Calculated properties

Calculations on Mo6GaAs (Pm-3) with DFT (LDA) (remark: doubtful) yield an electronic density of states near the Fermi level (within about 0.2 eV) of 0.462 states/eV per atom.